Calculated properties

formula  space group  system  method  remark  result
NbN (niobium nitride)  Fm-3m  under uniaxial compression along [111], all other stress components relaxed  r2SCAN meta-GGA  in r2SCAN the structure is unstable, or nearly so, even before it's strained  transverse strain ε_[1-10] under an applied compressive strain of 0.8% 0.3 %; transverse strain ε_[1-10] under an applied compressive strain of 2% 0.8 %; transverse strain ε_[1-10] under an applied compressive strain of 4% 1.6 %; transverse strain ε_[1-10] under an applied compressive strain of 6% 2.3 %; transverse strain ε_[1-10] under an applied compressive strain of 8% 3.1 %; transverse strain ε_[1-10] under an applied compressive strain of 10% 4.0 %
Ru (ruthenium)  P63/mmc  ordered alloy with Y substituting for 1 of 16 Ru atoms, electrically neutral P-6m2 cell of Ru15Y, tensile test along [0001], fully relaxed apart from the imposed strain  r2SCAN meta-GGA  run without spin, though a magnetic state lies lower at the highest stress  lateral strain in the [2-1-10] direction at 1% elongation -0.2 %; lateral strain in the [2-1-10] direction at 2.5% elongation -0.6 %; lateral strain in the [2-1-10] direction at 5% elongation -1.1 %; lateral strain in the [2-1-10] direction at 7.5% elongation -1.5 %; lateral strain in the [2-1-10] direction at 10% elongation -2.0 %; lateral strain in the [2-1-10] direction at 12.5% elongation -2.4 %